First-principles data

Within r2SCAN+rVV10, the band of the Si-Cl stretch of Cl bonded to Si (mixed with the motion of the slab's own bonds; one mode per cell) at the reacting site before the step Cl* + H* → HCl(g) (with both atoms from the first of two neighbouring top atoms that aren't dimerised (SiH-Cl and GeH-H); each site atom also has an outer H) on otherwise H-terminated Si(001)-2×1 (cell covering 2.4 square nanometres) is found to have a harmonic vibrational wavenumber ν̃ of 532 cm-1 and a ν̃_harm with H replaced by ²H of 525 cm-1.
Within r2SCAN+rVV10, the band of the symmetric C-H stretch of CH3 bonded to In (2 modes per cell) at the reacting site after the step O-H* + InMe3 → O-InMe2* + CH4 on α-cristobalite SiO2(101) surface with 4.9 single silanol groups per nm² (cell covering 1.6 square nanometres) (remark: such values missed their lab check in r2SCAN+rVV10; the product may have lower forms) is found to have an intensity-weighted ⟨ν̃_harm⟩ of 3031 cm-1, an anharmonic frequency (Morse estimate) of 2904 cm-1 and a ν̃_harm with H replaced by ²H of 2172 cm-1.
Substitutional carbon on the oxygen site (C_O) in monoclinic HfO2 (P21/c, No. 14) (charge +4, at a 3-fold site of O, C1 symmetry, local vibrational mode: the highest of 3, mainly a stretch of O-C) was studied in DFT-r2SCAN (remark: its lab check passed, but had no case like this), where its ω_harm equals 1311 cm-1, its harmonic frequency with ¹³C substituted for ¹²C at the defect C atom equals 1280 cm-1 and its harmonic frequency ω with an O atom 1.30 Å away from the defect's C labeled as ¹⁸O instead of ¹⁶O equals 1287 cm-1.
Within rev-vdW-DF2, the band of the antisymmetric C-H stretch of CH3 bonded to N (the higher in wavenumber of 2 such; 4 modes per cell) at the reacting site after the step Hf(NEtMe)4 → Hf(NEtMe)3* + NEtMe* on clean β-Si3N4(0001) slab (cell covering 1.5 square nanometres) (remark: such values missed their lab check in r2SCAN+rVV10; the product may have lower forms) is found to have an intensity-weighted ⟨ν̃_harm⟩ of 2988 cm-1.